First-principles data

| compound | space group | system | method | remark | top zone-centre optical mode [1/cm] |
|---|---|---|---|---|---|
| orthorhombic MgSn₂S₂Se | Immm | - | r2SCAN meta-GGA | without LO-TO splitting | 213 |
| tetragonal barium triselenide | P4̄2₁m | - | r2SCAN meta-GGA | without LO-TO splitting | 254 |
| HfPtNi2 | P4/mmm | on the lattice of HfPtPd2 | GGA-PBEsol | without LO-TO splitting | 162 |
| tetragonal NaAgIn₂S₄ | I4̄ | - | PBEsol+D3 | without LO-TO splitting | 328 |
| tetragonal Ga₄BSb₅ | I4̄ | - | GGA-PBEsol | without LO-TO splitting | 515 |
| monoclinic AuAlS₂ | P2/c | - | r2SCAN meta-GGA | without LO-TO splitting | 440 |
| cubic LaAgAlIn | F4̄3m | - | MACE-MPA-0 (machine-learned potential) | without LO-TO splitting | 202 |
| AlB2-type vanadium diboride | P6/mmm | - | SevenNet-l3i5 (machine-learned potential) | without LO-TO splitting | 845 |